compound; space group; case; theory; work function [eV]
(0 0 1) BCMo2 surface; Cmcm; 9.1 Å film; r2SCAN; 4.4